Relaxed structures from a DFT study of Fe on Y's site in Y2O3 (Ia-3)

They can include metastable forms and reference structures, such as a clean host or a free molecule. Learned potentials proposed many of the starting structures, and made any amorphous part.

A periodic cell (FeO96Y63, charge +1, net moment 4 μB), relaxed in HSE06:
160
Lattice="0 -10.5872 -10.5872 10.5872 0 10.5872 -10.5872 -10.5872 0" pbc="T T T"
O -1.594 -11.86 -9.432
O -4.112 -14.282 -9.317
O -6.562 -17.074 -8.975
Y -7.95 -18.543 -7.945
Y -4.948 -15.887 -7.946
Y -2.653 -13.231 -7.934
Y -0.345 -10.592 -7.926
O -6.564 -14.723 -6.904
O -4.024 -11.746 -6.898
O 1.256 -9.417 -6.891
O -6.453 -19.68 -6.57
O -4.143 -17.495 -6.57
O -1.168 -12.201 -6.559
O -8.97 -17.159 -6.462
O -3.694 -14.612 -6.46
O -1.612 -9.317 -6.443
Y -5.298 -13.232 -5.642
Y -0.008 -7.932 -5.639
Y -2.651 -16.222 -5.299
Y -7.943 -15.533 -5.299
Y -2.657 -10.931 -5.285
Y 2.592 -10.26 -5.304
Y -5.3 -18.551 -4.959
Y 0.02 -13.182 -4.958
O -1.59 -14.594 -4.16
O -3.702 -19.909 -4.138
O -6.901 -17.162 -4.144
O 1.616 -11.852 -4.113
O -3.692 -9.325 -4.117
O -1.168 -17.477 -4.032
O -6.458 -14.271 -4.027
O -4.14 -12.192 -4.012
O 1.164 -8.996 -4.033
O -1.153 -6.895 -4.017
O 1.272 -14.715 -3.775
O -4.033 -17.046 -3.701
O -9.314 -14.711 -3.689
O -1.251 -11.75 -3.694
O 4.005 -9.451 -3.708
Y -2.653 -18.527 -2.654
Y -5.644 -15.887 -2.668
Y -0.338 -15.875 -2.671
Y -7.946 -13.227 -2.655
Y 5.632 -10.598 -2.653
Y -2.647 -13.234 -2.647
Y 2.651 -13.241 -2.638
Y -4.956 -10.593 -2.622
Y 0.35 -10.581 -2.625
Y -2.641 -7.941 -2.639
Y 2.646 -7.941 -2.647
Y -0.339 -5.283 -2.64
O -1.277 -20.011 -1.608
O 1.274 -17.03 -1.612
O -4.043 -14.718 -1.599
O 4.02 -11.757 -1.604
O -1.261 -9.422 -1.592
O 1.288 -6.431 -1.585
O -6.566 -11.754 -1.518
O -1.155 -14.276 -1.281
O -9.446 -12.199 -1.259
O 1.163 -12.197 -1.266
O -4.127 -8.991 -1.261
O 6.445 -8.986 -1.276
O 4.129 -6.885 -1.26
O -1.602 -17.144 -1.176
O -6.911 -14.617 -1.18
O 3.693 -14.62 -1.163
O 6.895 -11.859 -1.163
O -1.593 -6.559 -1.155
O -1.139 -3.679 -1.249
O -3.704 -11.874 -1.133
O 1.606 -9.306 -1.149
Y -0.008 -18.525 -0.352
Y -5.315 -13.287 -0.335
Y 5.3 -13.238 -0.344
Y 0.006 -7.917 -0.334
Y 2.651 -16.237 0.001
Y -2.638 -15.537 -0.008
Y -8.008 -10.97 0.025
Y 2.649 -10.935 0.006
Y -2.643 -10.247 0.006
Y 7.939 -10.24 -0.005
Y 2.701 -5.621 0.011
Y -2.623 -4.943 0.005
Y 0.003 -13.236 0.349
Y 5.301 -7.949 0.346
Y -5.29 -7.961 0.351
Y 0.018 -2.615 0.4
O 1.608 -14.617 1.157
O -1.601 -11.856 1.167
O -6.897 -9.386 1.154
O 3.676 -9.309 1.169
O -3.685 -6.573 1.153
O 6.904 -6.563 1.15
O 1.168 -17.501 1.268
O -4.126 -14.267 1.266
O 4.14 -12.191 1.271
O -1.151 -8.973 1.277
O 9.431 -8.986 1.27
O 1.158 -6.788 1.277
O -6.684 -12.453 1.411
O 1.855 -3.854 1.371
O -1.271 -14.723 1.605
O 1.269 -11.745 1.611
O -4.045 -9.466 1.618
O 6.561 -9.43 1.603
O 4.036 -6.464 1.598
O -1.195 -4.119 1.613
O 1.268 -1.183 1.664
Y 0.351 -15.885 2.644
Y -2.641 -13.237 2.641
Y 2.646 -13.234 2.647
Y -5.703 -10.64 2.618
Y 4.942 -10.583 2.65
Y -2.647 -7.941 2.647
Y 7.94 -7.941 2.647
Y 5.638 -5.289 2.633
Fe 2.648 -2.649 2.648
Y -0.346 -10.581 2.653
Y 2.655 -7.925 2.652
Y 0.408 -5.241 2.676
O 4.023 -4.107 3.627
O -4.099 -11.762 3.681
O 1.267 -9.394 3.682
O 9.319 -6.45 3.691
O -1.249 -6.415 3.676
O 1.389 -3.429 3.884
O 3.438 -1.439 3.924
O 1.153 -14.277 4.023
O -1.182 -12.186 4.024
O 4.125 -8.968 4.026
O 6.449 -6.895 4.024
O 3.685 -11.851 4.137
O -1.609 -9.308 4.141
O 1.603 -6.495 4.141
O 6.885 -4.021 4.14
Y -0.004 -7.92 4.943
Y 5.275 -2.678 4.895
Y -2.671 -10.938 5.29
Y 2.642 -10.231 5.293
Y 7.941 -5.641 5.299
Y 2.713 -4.911 5.27
Y -0.007 -13.23 5.639
Y 5.301 -7.943 5.646
O 3.697 -6.551 6.444
O 1.6 -11.849 6.457
O 8.985 -4.022 6.457
O 6.432 -1.615 6.543
O 1.153 -8.971 6.561
O 4.151 -3.682 6.553
O -1.284 -11.739 6.891
O 4.019 -9.439 6.906
O 6.569 -6.458 6.902
Y 0.334 -10.581 7.934
Y 2.646 -7.941 7.941
Y 4.959 -5.301 7.947
Y 7.94 -2.647 7.941
O 6.576 -4.142 8.991
O 4.14 -6.91 9.32
O 1.596 -9.33 9.437

A periodic cell (FeO96Y63, net moment 5 μB), relaxed in HSE06:
160
Lattice="0 -10.5872 -10.5872 10.5872 0 10.5872 -10.5872 -10.5872 0" pbc="T T T"
O -1.566 -11.862 -9.425
O -4.123 -14.276 -9.32
O -6.561 -17.052 -8.982
Y -7.941 -18.531 -7.939
Y -4.944 -15.884 -7.944
Y -2.644 -13.233 -7.94
Y -0.326 -10.609 -7.92
O -6.563 -14.724 -6.902
O -4.027 -11.749 -6.901
O 1.263 -9.413 -6.898
O -6.456 -19.609 -6.567
O -4.138 -17.488 -6.567
O -1.175 -12.192 -6.557
O -8.98 -17.149 -6.455
O -3.689 -14.611 -6.458
O -1.604 -9.321 -6.449
Y -5.294 -13.235 -5.642
Y -0.005 -7.936 -5.638
Y -2.644 -16.226 -5.297
Y -7.941 -15.532 -5.293
Y -2.653 -10.933 -5.289
Y 2.626 -10.262 -5.314
Y -5.298 -18.541 -4.953
Y 0.02 -13.214 -4.968
O -3.693 -19.907 -4.134
O -6.9 -17.156 -4.14
O -1.595 -14.604 -4.148
O 1.604 -11.851 -4.118
O -3.695 -9.319 -4.129
O -1.16 -17.483 -4.025
O -6.456 -14.273 -4.026
O -4.141 -12.193 -4.019
O 1.155 -8.984 -4.026
O -1.165 -6.893 -4.024
O -4.025 -17.046 -3.694
O -9.318 -14.717 -3.688
O 1.273 -14.72 -3.728
O -1.267 -11.743 -3.69
O 4.016 -9.442 -3.698
Y -5.64 -15.886 -2.652
Y -0.34 -15.878 -2.659
Y -2.647 -18.529 -2.647
Y -7.94 -13.235 -2.643
Y -2.647 -13.235 -2.646
Y 2.645 -13.234 -2.65
Y -4.955 -10.592 -2.634
Y 0.345 -10.583 -2.641
Y 5.638 -10.592 -2.649
Y -2.648 -7.94 -2.645
Y 2.646 -7.941 -2.646
Y -0.346 -5.29 -2.643
O -1.268 -20.016 -1.601
O 1.273 -17.037 -1.606
O -4.027 -14.726 -1.603
O 4.023 -11.753 -1.605
O -6.568 -11.749 -1.565
O -1.27 -9.423 -1.598
O 1.276 -6.439 -1.594
O -1.154 -14.276 -1.274
O 1.161 -12.196 -1.267
O -4.135 -8.986 -1.267
O 6.457 -8.989 -1.268
O 4.138 -6.898 -1.266
O -1.143 -3.687 -1.255
O -1.6 -17.151 -1.164
O -6.899 -14.618 -1.174
O 3.688 -14.614 -1.171
O -9.43 -12.201 -1.237
O 6.9 -11.861 -1.156
O 1.605 -9.313 -1.153
O -1.602 -6.562 -1.158
O -3.699 -11.865 -1.145
Y 0.003 -18.531 -0.344
Y -5.315 -13.255 -0.325
Y 5.296 -13.239 -0.35
Y 0.003 -7.928 -0.339
Y 2.65 -16.232 -0.002
Y -2.642 -15.536 -0.004
Y -7.96 -10.99 0.049
Y 2.647 -10.937 0.001
Y -2.651 -10.243 0.005
Y 7.952 -10.248 0.005
Y 2.666 -5.619 0.022
Y -2.633 -4.943 0.001
Y 0 -13.234 0.35
Y 5.297 -7.946 0.346
Y -5.295 -7.955 0.351
Y 0.047 -2.666 0.403
O 1.608 -14.612 1.158
O -1.606 -11.858 1.165
O -6.907 -9.35 1.158
O 3.685 -9.32 1.162
O -3.687 -6.568 1.155
O 6.896 -6.561 1.156
O 1.164 -17.486 1.27
O -4.12 -14.276 1.264
O -6.55 -12.318 1.33
O 4.136 -12.196 1.269
O -1.157 -8.981 1.274
O 9.441 -8.993 1.278
O 1.161 -6.86 1.275
O 1.73 -3.964 1.256
O -1.268 -14.72 1.608
O 1.268 -11.745 1.609
O -4.039 -9.446 1.608
O 6.567 -9.434 1.606
O 4.029 -6.469 1.605
O -1.238 -4.136 1.614
O 1.329 -1.256 1.731
Y 0.348 -15.881 2.647
Y -2.651 -13.236 2.647
Y 2.646 -13.235 2.647
Y -5.696 -10.636 2.628
Y 4.944 -10.588 2.648
Y -2.647 -7.941 2.647
Y 2.646 -7.937 2.646
Y 7.94 -7.941 2.647
Y 5.618 -5.273 2.627
Fe 2.646 -2.647 2.648
Y -0.351 -10.585 2.652
Y 0.401 -5.246 2.666
O 3.963 -4.038 3.563
O -4.057 -11.746 3.681
O 1.266 -9.417 3.689
O -1.256 -6.436 3.687
O 9.312 -6.448 3.689
O 1.156 -14.273 4.025
O -1.172 -12.193 4.027
O 4.128 -8.982 4.024
O 6.438 -6.889 4.017
O 1.256 -3.563 3.964
O 3.562 -1.33 4.038
O 3.684 -11.857 4.137
O -1.607 -9.314 4.139
O 1.612 -6.532 4.136
O 6.858 -4.02 4.133
Y 0 -7.927 4.944
Y 5.245 -2.628 4.892
Y 2.665 -4.892 5.246
Y -2.662 -10.938 5.293
Y 2.642 -10.237 5.297
Y 7.927 -5.634 5.29
Y -0.003 -13.23 5.644
Y 5.289 -7.938 5.639
O 3.686 -6.549 6.436
O 1.604 -11.855 6.465
O 8.98 -4.02 6.45
O 4.135 -3.681 6.532
O 6.435 -1.608 6.549
O 1.154 -8.981 6.568
O -1.274 -11.742 6.901
O 4.019 -9.432 6.901
O 6.561 -6.453 6.896
Y 2.646 -7.941 7.941
Y 4.942 -5.293 7.927
Y 7.94 -2.647 7.941
Y 0.35 -10.588 7.955
O 6.567 -4.139 8.981
O 4.138 -6.901 9.314
O 1.607 -9.332 9.445

A periodic cell (FeO96Y63, charge -1, net moment 4 μB), relaxed in HSE06:
160
Lattice="0 -10.5872 -10.5872 10.5872 0 10.5872 -10.5872 -10.5872 0" pbc="T T T"
O -1.6 -11.857 -9.42
O -4.137 -14.273 -9.318
O -6.564 -17.036 -8.981
Y -7.94 -18.529 -7.936
Y -4.944 -15.881 -7.942
Y -2.642 -13.231 -7.941
Y -0.317 -10.614 -7.937
O -6.564 -14.723 -6.901
O -4.03 -11.746 -6.897
O 1.266 -9.414 -6.896
O -6.462 -19.56 -6.563
O -4.135 -17.485 -6.564
O -1.173 -12.188 -6.559
O -8.986 -17.144 -6.45
O -3.691 -14.611 -6.452
O -1.606 -9.315 -6.447
Y -5.293 -13.235 -5.641
Y -0.002 -7.942 -5.638
Y -2.639 -16.228 -5.298
Y -7.941 -15.533 -5.292
Y -2.646 -10.932 -5.292
Y 2.647 -10.264 -5.316
Y -5.298 -18.533 -4.95
Y 0.022 -13.234 -4.972
O -3.688 -19.906 -4.137
O -6.9 -17.151 -4.137
O -1.602 -14.609 -4.139
O 1.6 -11.852 -4.122
O -3.693 -9.315 -4.132
O -1.155 -17.486 -4.025
O -6.452 -14.277 -4.028
O -4.139 -12.193 -4.023
O 1.151 -8.979 -4.019
O -1.166 -6.895 -4.022
O -4.021 -17.043 -3.692
O -9.319 -14.723 -3.691
O 1.271 -14.715 -3.685
O -1.275 -11.739 -3.686
O 4.022 -9.433 -3.691
Y -0.342 -15.876 -2.653
Y 2.643 -13.233 -2.653
Y 5.641 -10.591 -2.652
Y -2.644 -18.529 -2.648
Y -5.638 -15.882 -2.644
Y -7.938 -13.235 -2.64
Y -2.647 -13.234 -2.646
Y -4.952 -10.593 -2.64
Y 0.344 -10.586 -2.649
Y -2.65 -7.939 -2.645
Y 2.646 -7.941 -2.646
Y -0.348 -5.29 -2.641
O -1.267 -20.019 -1.604
O 1.271 -17.04 -1.604
O -4.019 -14.729 -1.607
O -6.565 -11.754 -1.608
O 4.025 -11.745 -1.602
O -1.274 -9.425 -1.601
O 1.271 -6.448 -1.602
O -1.156 -14.275 -1.27
O -9.427 -12.202 -1.266
O 1.158 -12.191 -1.265
O -4.14 -8.982 -1.268
O 6.458 -8.986 -1.271
O 4.142 -6.903 -1.274
O -1.156 -3.689 -1.264
O -1.601 -17.153 -1.161
O -6.895 -14.616 -1.172
O 3.686 -14.611 -1.159
O -3.693 -11.859 -1.154
O 6.899 -11.859 -1.157
O 1.605 -9.317 -1.156
O -1.607 -6.563 -1.156
Y 5.294 -13.236 -0.35
Y 0.005 -18.534 -0.345
Y -5.317 -13.234 -0.321
Y 0.004 -7.935 -0.343
Y 2.648 -16.23 -0.001
Y -2.648 -15.536 -0.001
Y -7.943 -10.976 0.048
Y 2.647 -10.936 -0.001
Y -2.655 -10.241 0.005
Y 7.949 -10.246 0.006
Y 2.646 -5.617 0.023
Y -2.639 -4.939 0.003
Y -0.001 -13.234 0.348
Y 5.295 -7.94 0.345
Y -5.299 -7.949 0.355
Y 0.045 -2.66 0.387
O 1.607 -14.61 1.159
O -1.603 -11.857 1.159
O -6.912 -9.313 1.161
O 3.692 -9.325 1.158
O -3.69 -6.562 1.159
O 6.899 -6.566 1.154
O 1.604 -4.034 1.16
O 1.157 -17.48 1.27
O -4.122 -14.28 1.266
O -6.45 -12.19 1.267
O 4.134 -12.196 1.27
O -1.159 -8.984 1.271
O 9.437 -8.988 1.274
O 1.167 -6.908 1.27
O -1.265 -14.722 1.604
O 1.27 -11.746 1.608
O -4.03 -9.43 1.605
O 6.566 -9.432 1.606
O 4.027 -6.467 1.603
O -1.276 -4.136 1.616
O 1.289 -1.191 1.632
Y 0.347 -15.881 2.647
Y -2.652 -13.237 2.648
Y 2.646 -13.234 2.647
Y -5.679 -10.629 2.642
Y -0.351 -10.587 2.649
Y 4.946 -10.588 2.647
Y -2.647 -7.941 2.647
Y 2.645 -7.939 2.643
Y 7.94 -7.941 2.647
Y 5.609 -5.267 2.644
Fe 2.647 -2.648 2.646
Y 0.384 -5.253 2.652
O -4.019 -11.745 3.678
O 1.269 -9.433 3.688
O -1.264 -6.452 3.689
O 9.314 -6.449 3.688
O 4.004 -4.102 3.662
O 1.159 -14.272 4.024
O -1.157 -12.195 4.025
O 4.135 -8.988 4.025
O 6.443 -6.893 4.02
O 1.155 -3.692 4.028
O 3.685 -11.859 4.135
O -1.605 -9.319 4.135
O 1.618 -6.569 4.133
O 6.893 -4.024 4.127
O 3.69 -1.26 4.134
Y 0.004 -7.932 4.939
Y 5.248 -2.634 4.908
Y 2.648 -4.905 5.247
Y -2.655 -10.942 5.291
Y 2.645 -10.239 5.295
Y 7.931 -5.635 5.288
Y -0.001 -13.232 5.645
Y 5.288 -7.934 5.64
O 3.686 -6.557 6.447
O 1.607 -11.858 6.454
O 8.981 -4.022 6.451
O 1.158 -8.983 6.564
O 4.132 -3.679 6.56
O 6.449 -1.605 6.559
O -1.268 -11.746 6.9
O 4.022 -9.429 6.898
O 6.56 -6.449 6.898
Y 2.646 -7.941 7.941
Y 4.937 -5.29 7.929
Y 7.94 -2.647 7.941
Y 0.356 -10.592 7.953
O 6.561 -4.135 8.981
O 4.135 -6.898 9.317
O 1.607 -9.324 9.435

A periodic cell (FeO96Y63, charge +1, net moment 4 μB), relaxed in DD-r2SCAN (26.7% exact exchange):
160
Lattice="0 -10.5661 -10.5661 10.5661 0 10.5661 -10.5661 -10.5661 0" pbc="T T T"
O -1.583 -11.836 -9.414
O -4.105 -14.253 -9.299
O -6.548 -17.038 -8.958
Y -7.932 -18.504 -7.928
Y -4.94 -15.854 -7.93
Y -2.648 -13.204 -7.92
Y -0.339 -10.574 -7.909
O -6.551 -14.694 -6.889
O -4.017 -11.722 -6.885
O 1.256 -9.397 -6.88
O -6.439 -19.635 -6.556
O -4.135 -17.459 -6.556
O -1.167 -12.177 -6.547
O -8.953 -17.123 -6.448
O -3.686 -14.582 -6.447
O -1.607 -9.3 -6.431
Y -5.287 -13.205 -5.629
Y -0.008 -7.916 -5.626
Y -2.647 -16.188 -5.288
Y -7.928 -15.503 -5.287
Y -2.651 -10.907 -5.275
Y 2.59 -10.242 -5.295
Y -5.29 -18.513 -4.951
Y 0.02 -13.158 -4.952
O -1.587 -14.565 -4.152
O -3.694 -19.869 -4.129
O -6.887 -17.127 -4.135
O 1.613 -11.829 -4.107
O -3.685 -9.306 -4.109
O -1.166 -17.442 -4.023
O -6.445 -14.241 -4.017
O -4.132 -12.168 -4.004
O 1.161 -8.977 -4.026
O -1.152 -6.881 -4.01
O 1.27 -14.687 -3.769
O -4.026 -17.011 -3.692
O -9.296 -14.681 -3.68
O -1.25 -11.726 -3.687
O 3.997 -9.431 -3.7
Y -5.632 -15.855 -2.66
Y -0.336 -15.843 -2.665
Y -2.648 -18.49 -2.647
Y -7.929 -13.2 -2.647
Y -2.642 -13.207 -2.641
Y 2.645 -13.215 -2.635
Y -4.949 -10.571 -2.617
Y 0.347 -10.56 -2.622
Y 5.619 -10.575 -2.646
Y -2.637 -7.925 -2.635
Y 2.641 -7.924 -2.641
Y -0.337 -5.273 -2.636
O -1.273 -19.97 -1.604
O 1.271 -16.995 -1.609
O -4.035 -14.689 -1.595
O 4.012 -11.734 -1.602
O -1.259 -9.404 -1.59
O 1.285 -6.417 -1.582
O -6.554 -11.728 -1.513
O -1.152 -14.247 -1.278
O -9.426 -12.174 -1.25
O 1.16 -12.173 -1.265
O -4.119 -8.973 -1.259
O 6.433 -8.968 -1.272
O 4.12 -6.871 -1.256
O -1.599 -17.109 -1.173
O -6.898 -14.586 -1.175
O 3.685 -14.59 -1.163
O 6.882 -11.835 -1.159
O -1.591 -6.546 -1.153
O -1.135 -3.671 -1.246
O -3.697 -11.85 -1.13
O 1.603 -9.288 -1.147
Y -0.007 -18.487 -0.348
Y -5.304 -13.257 -0.33
Y 5.289 -13.212 -0.343
Y 0.005 -7.902 -0.331
Y 2.646 -16.202 0.001
Y -2.633 -15.507 -0.007
Y -7.99 -10.949 0.031
Y 2.643 -10.912 0.005
Y -2.637 -10.227 0.006
Y 7.925 -10.222 -0.003
Y 2.692 -5.607 0.013
Y -2.62 -4.935 0.004
Y 0.003 -13.209 0.347
Y -5.28 -7.944 0.347
Y 5.289 -7.932 0.344
Y 0.022 -2.618 0.398
O 6.888 -6.548 1.15
O 1.605 -14.587 1.155
O -1.599 -11.833 1.165
O -6.884 -9.365 1.152
O 3.668 -9.291 1.166
O -3.678 -6.559 1.151
O 1.166 -17.464 1.266
O -4.117 -14.238 1.265
O 4.131 -12.168 1.268
O -1.149 -8.955 1.274
O 9.415 -8.969 1.269
O 1.154 -6.779 1.274
O -6.661 -12.421 1.405
O 1.846 -3.857 1.365
O -1.268 -14.693 1.603
O 1.266 -11.721 1.607
O -4.037 -9.445 1.614
O 6.549 -9.412 1.601
O 4.026 -6.451 1.598
O -1.197 -4.113 1.61
O 1.282 -1.205 1.685
Y 0.348 -15.853 2.64
Y -2.637 -13.21 2.638
Y 2.641 -13.207 2.642
Y -5.687 -10.617 2.611
Y -0.344 -10.56 2.648
Y 4.934 -10.562 2.644
Y -2.642 -7.924 2.642
Y 2.647 -7.911 2.646
Y 7.924 -7.924 2.642
Y 5.62 -5.275 2.626
Fe 2.642 -2.642 2.643
Y 0.402 -5.231 2.673
O 3.999 -4.076 3.598
O -4.088 -11.736 3.674
O 1.264 -9.377 3.676
O -1.248 -6.404 3.67
O 9.299 -6.437 3.683
O 1.377 -3.427 3.88
O 3.436 -1.426 3.919
O 1.151 -14.247 4.016
O -1.179 -12.162 4.017
O 4.116 -8.951 4.018
O 6.433 -6.879 4.015
O 3.676 -11.828 4.129
O -1.607 -9.289 4.134
O 1.6 -6.484 4.132
O 6.864 -4.012 4.132
Y -0.004 -7.905 4.937
Y 5.26 -2.664 4.886
Y -2.665 -10.913 5.28
Y 2.636 -10.213 5.283
Y 7.922 -5.626 5.287
Y 2.705 -4.9 5.254
Y -0.007 -13.203 5.627
Y 5.289 -7.928 5.632
O 1.597 -11.825 6.447
O 3.688 -6.537 6.428
O 8.965 -4.013 6.443
O 4.141 -3.674 6.534
O 6.417 -1.611 6.53
O 1.15 -8.954 6.55
O -1.281 -11.715 6.879
O 4.01 -9.419 6.893
O 6.555 -6.445 6.888
Y 0.332 -10.56 7.922
Y 2.641 -7.924 7.925
Y 4.949 -5.289 7.928
Y 7.924 -2.641 7.925
O 6.562 -4.134 8.971
O 4.132 -6.895 9.3
O 1.594 -9.311 9.422

A periodic cell (FeO96Y63, net moment 5 μB), relaxed in DD-r2SCAN (26.7% exact exchange):
160
Lattice="0 -10.5661 -10.5661 10.5661 0 10.5661 -10.5661 -10.5661 0" pbc="T T T"
O -1.562 -11.838 -9.408
O -4.115 -14.247 -9.302
O -6.548 -17.018 -8.964
Y -7.924 -18.494 -7.923
Y -4.936 -15.851 -7.929
Y -2.638 -13.206 -7.925
Y -0.322 -10.588 -7.904
O -6.55 -14.695 -6.888
O -4.019 -11.725 -6.888
O 1.261 -9.393 -6.885
O -6.442 -19.571 -6.555
O -4.13 -17.453 -6.554
O -1.173 -12.168 -6.545
O -8.961 -17.114 -6.442
O -3.681 -14.582 -6.445
O -1.601 -9.302 -6.436
Y -5.284 -13.208 -5.629
Y -0.005 -7.92 -5.626
Y -2.64 -16.192 -5.287
Y -7.926 -15.502 -5.283
Y -2.647 -10.909 -5.278
Y 2.621 -10.245 -5.305
Y 0.022 -13.188 -4.962
Y -5.288 -18.504 -4.946
O -3.685 -19.867 -4.126
O -6.886 -17.121 -4.132
O -1.592 -14.574 -4.14
O 1.602 -11.828 -4.11
O -3.688 -9.3 -4.12
O -1.158 -17.448 -4.018
O -6.443 -14.244 -4.018
O -4.132 -12.168 -4.011
O 1.153 -8.966 -4.019
O -1.163 -6.879 -4.017
O -4.018 -17.011 -3.687
O -9.299 -14.686 -3.68
O 1.271 -14.691 -3.722
O -1.264 -11.72 -3.683
O 4.008 -9.424 -3.691
Y -0.337 -15.845 -2.654
Y -2.641 -18.491 -2.642
Y -5.627 -15.853 -2.646
Y -7.924 -13.207 -2.637
Y -2.642 -13.208 -2.641
Y 2.639 -13.208 -2.645
Y -4.947 -10.57 -2.628
Y 0.343 -10.562 -2.636
Y 5.625 -10.57 -2.643
Y -2.643 -7.924 -2.64
Y 2.641 -7.924 -2.641
Y -0.343 -5.279 -2.639
O -1.266 -19.975 -1.598
O 1.27 -17.003 -1.603
O -4.02 -14.695 -1.6
O -6.556 -11.724 -1.56
O 4.015 -11.729 -1.602
O -1.267 -9.404 -1.596
O 1.274 -6.425 -1.591
O -1.152 -14.247 -1.272
O 1.159 -12.171 -1.265
O -4.127 -8.967 -1.265
O 6.445 -8.97 -1.266
O 4.129 -6.883 -1.263
O -1.14 -3.678 -1.252
O -1.596 -17.115 -1.162
O -6.886 -14.587 -1.172
O 3.681 -14.585 -1.168
O -9.412 -12.176 -1.234
O 6.886 -11.837 -1.153
O 1.602 -9.294 -1.151
O -1.599 -6.548 -1.157
O -3.692 -11.841 -1.142
Y 0.003 -18.493 -0.342
Y -5.306 -13.227 -0.32
Y 5.285 -13.212 -0.347
Y 0.004 -7.911 -0.336
Y 2.645 -16.197 -0.002
Y -2.637 -15.506 -0.004
Y 2.641 -10.913 0
Y -2.645 -10.224 0.004
Y 7.937 -10.229 0.004
Y 2.661 -5.604 0.023
Y -2.628 -4.935 0.001
Y -7.946 -10.966 0.05
Y -0.001 -13.207 0.347
Y -5.285 -7.938 0.348
Y 5.287 -7.929 0.344
Y 0.049 -2.662 0.401
O 1.605 -14.583 1.155
O -1.603 -11.833 1.163
O -6.894 -9.331 1.156
O 3.677 -9.301 1.16
O -3.68 -6.554 1.153
O 6.883 -6.547 1.154
O 1.162 -17.452 1.268
O -4.111 -14.247 1.262
O -6.542 -12.299 1.331
O 4.128 -12.172 1.267
O -1.154 -8.962 1.271
O 9.423 -8.974 1.275
O 1.157 -6.844 1.272
O 1.733 -3.953 1.259
O -1.266 -14.69 1.606
O 1.266 -11.721 1.606
O -4.031 -9.427 1.605
O 6.555 -9.415 1.603
O 4.021 -6.456 1.603
O -1.235 -4.128 1.61
O 1.33 -1.259 1.734
Y 0.346 -15.849 2.642
Y -2.646 -13.209 2.643
Y 2.641 -13.208 2.642
Y -5.684 -10.616 2.621
Y -0.348 -10.564 2.646
Y 4.936 -10.566 2.642
Y -2.642 -7.924 2.642
Y 2.64 -7.921 2.64
Y 7.924 -7.924 2.642
Y 5.603 -5.261 2.622
Fe 2.641 -2.641 2.642
Y 0.4 -5.233 2.663
O 3.952 -4.024 3.55
O -4.049 -11.721 3.673
O 1.264 -9.397 3.682
O -1.253 -6.422 3.679
O 9.294 -6.434 3.681
O 1.154 -14.243 4.017
O -1.169 -12.168 4.019
O 4.12 -8.964 4.016
O 6.425 -6.875 4.009
O 1.258 -3.549 3.953
O 3.549 -1.33 4.025
O 3.677 -11.832 4.129
O -1.604 -9.295 4.131
O 1.609 -6.518 4.128
O 6.844 -4.011 4.126
Y 0 -7.91 4.936
Y 5.233 -2.621 4.883
Y 2.661 -4.883 5.234
Y -2.656 -10.914 5.283
Y 2.637 -10.218 5.286
Y 7.911 -5.62 5.279
Y -0.003 -13.203 5.631
Y 5.278 -7.922 5.626
O 3.678 -6.535 6.422
O 8.962 -4.012 6.437
O 1.601 -11.83 6.452
O 4.127 -3.673 6.518
O 6.421 -1.605 6.536
O 1.151 -8.962 6.555
O -1.272 -11.718 6.887
O 4.012 -9.412 6.887
O 6.548 -6.44 6.882
Y 0.347 -10.567 7.939
Y 2.641 -7.924 7.925
Y 4.935 -5.282 7.911
Y 7.924 -2.641 7.925
O 6.554 -4.131 8.963
O 4.13 -6.887 9.295
O 1.604 -9.314 9.428
